crystal & space group & case & functional & remark & result \\
\hline
WSn$_{3}$S$_{4}$Se$_{4}$ & R3m & Cl at the S position (next to 3 Sn), 1 in 8 & r2SCAN+SOC & doubtful: it includes the strain energy of another functional's geometry & ΔE$_{sub}$ -1.31 eV \\
TiRuAl$_{5}$ & P4/mmm & neutral vacant Ti site, 28-atom cell & DFT-r2SCAN & - & mean radial shift ⟨Δr⟩ of the defect's first neighbours (negative if inward) -0.014 Å; maximum change in position of a host atom 0.041 Å \\
La$_{2}$AsSe & I4$_{1}$/amd & (0 0 1)-oriented surface, 12.1 Å film & rev-vdW-DF2 & - & near-Fermi-level density of states (DOS, window half-width ≈ 0.2 eV) 0.356 states/eV per atom \\
Sr$_{2}$IrZn & R3m & (11-20)-oriented surface, 15.1 Å film & r2SCAN+SOC & - & workfunction 2.85 eV \\
ordered Ga$_{0.625}$Al$_{0.375}$Sb & Cm & Se at the Sb position (site 2 of 8), 1 in 24 & DFT-PBEsol & doubtful & ΔE$_{sub}$ -0.14 eV \\
V2Ir3Zn & P4/mmm & (110) surface, 7.9 Å film & HSEsol & - & theoretical energy gap 0.00 eV \\
osbornite (TiN) & - & Ga at the Ti position, 1 in 16 & LAK & - & near-Fermi-level density of states (DOS, window half-width ≈ 0.4 eV) 0.373 states/eV per atom \\
Fe$_{3}$Ni$_{2}$ & Pmna & (1 0 0)-oriented surface, 4.0 Å film & DFT-r2SCAN & doubtful: it includes the strain energy of another functional's geometry & E$_{surf}$ 2.23 J/m² \\
Sc3Pd2Zn3 & P-62m & (10-10) surface, 11.9 Å film & DFT-r2SCAN & - & near-Fermi-level density of states (DOS, window half-width ≈ 0.2 eV) 0.783 states/eV per atom \\
Co$_{3}$Pd$_{2}$CuSe$_{8}$ & R3m & Bi at the Pd position (4-fold site), 1 in 4 & r2SCAN+SOC & - & near-Fermi-level density of states (DOS, window half-width ≈ 0.4 eV) 0.397 states/eV per atom \\
ordered SrAg$_{2}$In$_{1.5}$Al$_{0.5}$ & P-4m2 & neutral vacant In site (4-fold site), 30-atom cell, from the pure elements & DFT-HSE06 & doubtful: it includes the strain energy of another functional's geometry & defect formation energy 0.83 eV \\
TaW$_{3}$ & Immm & (0 1 0)-oriented surface, 6.7 Å film & HISS & - & workfunction 5.04 eV \\
SrNb$_{5}$O$_{8}$ & P4/m & neutral B interstitial, 28-atom cell, from the pure elements & DFT-HSE06 & doubtful: it includes the strain energy of another functional's geometry & defect formation energy -0.18 eV \\
intermetallic TaMoRu₅Co & I4mm, no. 107 & - & DFT (LDA) & - & theoretical energy gap 0.00 eV \\
stannite Cu$_{2}$HgSnS$_{4}$ & - & Al at the Sn position, 1 in 4 & DFT-r2SCAN & - & ΔE$_{sub}$ -1.81 eV \\
ordered Ga$_{0.75}$Al$_{0.25}$P$_{0.25}$As$_{0.75}$ & Pmm2 & Sn at the Ga position (next to 3 As and 1 P), 1 in 12 & PET-OMAD-S (machine-learned potential) & - & ΔE$_{sub}$ 0.72 eV \\
InAlPAs & Pmn21 & - & r2SCAN+rVV10 & - & theoretical energy gap 1.74 eV \\
Hg3SSe2 & Cm & - & DFT-HSE06 & - & theoretical HOMO-LUMO energy gap ΔE$_{HL}$ 0.077 eV \\
Rb$_{2}$SiF$_{6}$ & Fm-3m & (1 1 0)-oriented surface, 11.9 Å film & DFT-r2SCAN & - & E$_{surf}$ 0.21 J/m² \\
Ba$_{5}$Sb$_{4}$ & Cmce & (0 0 1)-oriented surface, 4.5 Å film & DFT-HSE06 & - & average nearest-neighbour interatomic distance 3.284 Å; film thickness t from the outermost nuclear positions 2.481 Å; minimum interatomic distance 2.866 Å \\
Hf$_{2}$ZrRhAu$_{2}$Al$_{3}$ & Amm2 & (0 1 0)-oriented surface, 11.6 Å film & DFT-r2SCAN & - & workfunction 3.71 eV \\
ScCu$_{4}$Al & F-43m & Sn at the Al position, 1 in 4 & DFT-r2SCAN & - & ΔE$_{sub}$ 0.31 eV \\
Mg$_{4}$Pt$_{2}$GaGe & P-6m2 & - & DFT-PBEsol & - & mean atomic volume 17.5 Å3/atom \\
WRuCu$_{2}$Al$_{6}$ & Amm2 & (0 1 0)-oriented surface, 8.5 Å film & DFT-r2SCAN & - & workfunction 4.48 eV \\